Calculated properties

When PbZnBiCl (P-6m2) (+1% biaxial strain in the (0001) plane) is calculated with rev-vdW-DF2, the calculated band gap is 0.00 eV.
When HfZrCN (P21/m) is calculated with TPSS, the density of states within about 0.4 eV of the Fermi level is 0.238 states/eV per atom.
We ran GGA-PBEsol on trigonal ordered HgS0.625Se0.375 (P3m1) (ε_[0001] = +0.8%, uniaxial) and found that its energy relative to the unstrained cell is 0.324 meV/atom and its uniaxial stress, positive in tension is 0.509 GPa.
We ran GGA-PBEsol on orthorhombic AuSbSn8 (C222) and found that its density of states within about 0.2 eV of the Fermi level is 0.498 states/eV per atom.